First-principles data

crystal; symmetry; system; theory; remark; result
HfCoIn5; P4/mmm; neutral indium vacancy (V_In) (11-fold site), 28-atom cell, chemical potentials of the pure elements; r2SCAN; -; formation energy E_f 0.44 eV
GaSn2Sb; I-42d; (110) slab, slab thickness = 6.7 Å; r2SCAN; -; "mean distance to the closest neighbouring atom 2.724 Å; slab thickness between the outermost nuclei 5.403 Å; separation of the closest pair of atoms 2.652 Å"
Sr5S4Se; C2/m; -; TM; doubtful; electron effective mass 0.41 mₑ
NiCu6; P-1; -; PBEsol; -; N(E) within ~0.4 eV of E_F 0.480 states/eV per atom
A-type Pm2O3; -; neutral promethium vacancy (V_Pm), periodic cell with 30 atoms; PBEsol+SOC; 4f moments left out; "total magnetization of the cell 2.991 μ_B; largest on-site spin moment 0.464 μ_B; largest magnitude of the atomic orbital moment μ_L 0.003 μ_B"
Ba2Ag2AsSb; P-6m2; (11-20) slab, slab thickness = 4.7 Å; r2SCAN; -; electron affinity 2.58 eV
Sn6SSe5; C2/m; -; PET-OMat-S (machine-learned potential); -; volume 27.3 Å³ per atom
L12 TiRh3; -; lead substituting for titanium (Pb_Ti), site fraction 1/8; r2SCAN+SOC; -; substitutional energy 2.90 eV
BaLa2RuO6; R-3; neutral barium-on-lanthanum antisite defect (Ba_La), periodic cell with 40 atoms; PBEsol; -; "total magnetization of the cell 9 μ_B; largest on-site spin moment 1.549 μ_B"
CaRh2Al2; P4/mbm; (100) slab, slab thickness = 7.4 Å; r2SCAN+rVV10; doubtful: it includes the strain energy of another functional's geometry; surface formation energy 2.09 J m⁻²
CrNi2; I4/mmm; (001) slab, slab thickness = 16.0 Å; r2SCAN; -; surface formation energy 2.50 J m⁻²
YTaN2O; Pmc2_1; (010) slab, slab thickness = 6.1 Å; r2SCAN; -; surface formation energy 0.83 J m⁻²